First-principles data

| formula | space group | theory | calculated band gap including spin-orbit coupling [eV] |
|---|---|---|---|
| Sc4PdAu3 | Pmmm | DFT-r2SCAN | 0.00 |
| Sr2Au4InAl3 | P-4m2 | DFT-r2SCAN | 0.00 |
| Sc6Co5Pt | Cmmm | DFT-r2SCAN | 0.00 |
| Hf2Pd2Ge | P4/mbm | DFT-r2SCAN | 0.00 |
| CaZnBi | C2/m | r2SCAN+rVV10 | 0.00 |
| Ta4Rh5 | I4/mmm | DFT-r2SCAN | 0.00 |
| BaNi4Sb2 | R-3m | DFT-r2SCAN | 0.00 |
| WCo2B4 | Immm | DFT-r2SCAN | 0.00 |
| AlTa7N8 | Fm-3m | DFT-HSE06 | 0.00 |
| Sr2Pt4GaAl3 | P-4m2 | DFT-r2SCAN | 0.00 |
| Pd3PtTe8 | C2/m | DFT-HSE06 | 0.00 |
| Ti2W | P-3m1 | DFT-r2SCAN | 0.00 |
| IrAl6 | Cmcm | DFT-r2SCAN | 0.00 |
| ZnGa2Sn2 | P4/mbm | DFT-r2SCAN | 0.00 |
| Ba3Ga2SnSi | Imm2 | DFT-r2SCAN | 0.00 |
| CaPtAuAl2 | P4/nmm | DFT-r2SCAN | 0.00 |